DFT results

| formula | symmetry | system | method | remark | result |
|---|---|---|---|---|---|
| zircon-type ZrSiO$_4$ | - | substitutional P on the Si site adjacent to the Si vacancy, charge 0, spin 1/2, about Cs symmetry, nucleus: Zr with 8 O at 2.11 to 2.26 Å, 2.15 Å from the atom with the most spin | r2SCAN on HSE06 geometries | - | e²qQ/h (⁹¹Zr) -22.3 MHz; local spin population from Voronoi analysis -0.021 electrons |
| GaN with Si$_3$N$_4$ films on its polar faces | - | Si atom (bonded to 3 N at 1.75 to 1.83 Å and 1 Si at 2.57 Å; 1.3 Å from the defect's centre; 3.3 Å into the amorphous Si3N4 from the interface at the N face (000-1) of GaN) at an N vacancy (charge +1; 4.0 Å into the amorphous Si3N4 from the interface at the N face (000-1) of GaN) in a stack | HSE06 | one small model of the interface | IAO atomic charge of silicon in the electronic ground state 0.92 e |
| formation of Ti(CH$_3$)Cl$_2$ and SiCl$_4$ from Ti(CH$_3$)Cl$_3$ and SiCl$_3$ via gas-phase abstraction | - | - | PW6B95-D3(BJ)//ωB97X-D3(BJ) | the same calculation in ωB97M-V missed its lab check on activation energies | ΔH‡ (298 K, doublet path, vs. separated reactants) -3.6 kJ mol⁻¹ |
| carbon on the oxygen site with added fluorine near the interface of a-SiO$_2$ on a-InGaZnO$_4$ | - | 1.7 Å into the a-InGaZnO$_4$ from interface 1 | HSE06 | one site in one model; the passivant doesn't stay bonded at the defect | net spin polarization N↑ − N↓ in charge state 0 1 μ_B; Hirshfeld spin population of the most spin-polarized atom, C, charge state 0 0.62 μ_B |
| α-alumina | - | substitutional Mg on the Al site adjacent to substitutional Mg on the Al site, charge 0, spin 1, about Ci symmetry, nucleus: O with 4 Al at 1.87 to 2.04 Å, 2.51 Å from the atom with the most spin, mean of 2 alike | HSE06 | - | isotropic hyperfine parameter a for ¹⁷O -8.22 MHz; axial component of the ¹⁷O hyperfine tensor, (A∥ − A$_{iso}$)/2 -11.5 MHz; local spin population from Voronoi analysis 0.131 electrons; site-projected net spin of s character (PAW sphere) 0.003 electrons; p-projected spin magnetization within the atom's PAW sphere 0.117 electrons |
| AlN (P63mc) with C on 6.25% of the Al sites (3.0×10²¹ cm⁻³) | - | periodic array of neutral dopants, at the undoped r2SCAN lattice, site symmetry m, no spin-orbit coupling | HSE06 on r2SCAN geometries | not checked against measurements | calculated band center of the lowest spin-majority impurity band in the band gap, measured from the valence band maximum 0.50 eV; calculated minimum energy of the lowest spin-majority impurity band in the band gap, measured from the valence band maximum 0.21 eV; calculated upper band edge of the lowest majority-channel dopant band within the bandgap, referenced to the VBM 0.66 eV; fractional occupation of the lowest-energy majority-spin impurity band in the gap 100 %; localisation on the C atom of the lowest majority-spin in-gap impurity band 2 %; percentage of the lowest majority-spin in-gap impurity band on the neighbors of C 64 % |
| cubic ruthenium monosilicide | Pm$\bar{3}$m, no. 221 | Ga at an interstitial site | PBEsol on r2SCAN geometries | not checked against measurements; it pushes an atom of Si off its site | solution energy of Ga relative to bulk Ga 6.65 eV |
| amorphous form of ZrF$_4$ | - | ligand transfer F* + SiCl2(CH3)2 → Cl* + SiFCl(CH3)2, which hands Cl to a top Zr atom (originally bonded to 6 F), 1.39 nm^2 surface supercell | transition-state theory on RPBE//r2SCAN+rVV10 | r2SCAN+rVV10 missed its lab check on barriers; one site of one small amorphous model | log10 of the rate per vacant site in s⁻¹ for barrier crossing from the gas phase, 1 Torr and 150 °C -13.3; log10 of the rate per vacant site in s⁻¹ for barrier crossing from the gas phase, 1 Torr and 250 °C -10.7; log10 of the rate per vacant site in s⁻¹ for barrier crossing from the gas phase, 1 Torr and 350 °C -8.9 |
| amorphous GeSe2 | - | reaction Ge-Se + HCl → Ge-Cl + H-Se of one molecule with one Ge-Se bond, at one 2.38 Å bond picked as typical, with the attacked Ge bonded to 4 Se, and the leaving Se to 2 Ge at an angle of 80° to the bond, with the molecule beside it, before it reacts | r2SCAN+rVV10 | a learned potential made the glass | attacked-Ge Bader charge 1.00 e; QTAIM charge of the leaving Se atom -0.50 e; net atomic charge of the molecule's Cl from Bader analysis -0.36 e; Bader charge of the transferred hydrogen 0.30 e |
| vitreous GeS$_2$ | - | reaction S-S + HCl → S-Cl + H-S of one molecule with one S-S bond, at one 2.06 Å bond picked as typical, with the attacked S bonded to 1 S and 1 Ge, and the leaving S to 1 S and 1 Ge at an angle of 95° to the bond, in the product | r2SCAN+rVV10 | a learned potential made the glass | attacked-S Bader charge -0.10 e; QTAIM charge of the leaving S atom -0.33 e; net atomic charge of the molecule's Cl from Bader analysis -0.25 e; Bader charge of the transferred hydrogen 0.04 e |
| TiN(111), with a full layer of NH in the places of the next N | - | intact adsorbed Hf(OMe)4, coverage 1.08 per nm² | r2SCAN on r2SCAN+rVV10 geometries | an idealized termination | work function after adsorption 4.08 eV |
| restructured bare β-Si$_3$N$_4$(0001) surface | - | one impact of a neutral 25 eV Ar atom, normal-incidence trajectory aimed 0.1 Å off the highest atom (N), 0.10 Å from N at the top and 1.47 Å from Si at depth 0.6 Å below the top, slab at 0 K, depths from the highest host atom, positive downward | r2SCAN molecular dynamics | one trajectory, not a mean | total kinetic energy of the slab atoms after 57.2 fs 7.29 eV; total kinetic energy of the slab atoms after 97.9 fs 5.91 eV; total kinetic energy of the slab atoms after 165 fs 5.29 eV; total kinetic energy of the slab atoms after 215.3 fs 3.55 eV; total kinetic energy of the slab atoms after 265.8 fs 4.00 eV; total kinetic energy of the slab atoms after 317.6 fs 3.18 eV |
| ferroelectric orthorhombic hafnium oxide | - | substitutional C on the O site adjacent to substitutional La on the Hf site, charge +1, at a 4-fold site of O, C1 symmetry, local vibrational mode: the only one | r²SCAN | - | KE(defect C)/KE(mode) 0.66; squared amplitude of the normalised mass-weighted eigenvector on one O atom at a distance of 1.51 Å from the defect C 0.15; squared amplitude of the normalised mass-weighted eigenvector on one O atom at a distance of 1.50 Å from the defect C 0.14 |
| amorphous GaF3 | - | reaction Ga* + 3 F* + 3 C2H6(g) → Ga vacancy + Ga(C2H5)3(g) + 3 HF(g) at a top Ga atom (originally bonded to 5 F), 1.39 nm² cell | rev-vdW-DF2//r2SCAN+rVV10 | r2SCAN+rVV10 missed its lab check on which materials etch; one site of one small amorphous model | net reaction energy per atom removed 5.44 eV |
| clean AlN(10$\bar{1}$0) | - | O atom (in C12H10Co2O6; bonded to C; 4.1 Å above the adsorbate-free surface's top heavy atom) of reacted dicobalt hexacarbonyl tert-butylacetylene (rearranged), adsorbed at a surface density of 0.59 × 10¹⁴ per cm² | PBEsol ΔSCF on r2SCAN+rVV10 geometries | not checked against measurements; other products may be lower; less sure, as electrons probably drifted into a level that the hole pulls down | core-level O 1s binding-energy shift (relative to O bonded to C in gaseous CCTBA) -0.75 eV |
| amorphous In-Ga mixed oxide with a molar In-to-Ga ratio of 2:1 | - | In atom (bonded to 6 O; 2.59 Å from the defect) at an O vacancy holding two H (charge +2; as one H on metal and a hydroxyl; the missing O was bonded to 4 In; nearest metals In at 2.1 Å, In at 2.2 Å, In at 2.5 Å, In at 2.6 Å and Ga at 3.6 Å) | HSE06 on r2SCAN geometries | such values missed their lab check, which had only other elements; a learned potential made the glass | ¹¹⁵In NMR quadrupolar coupling parameter C_Q -260 MHz |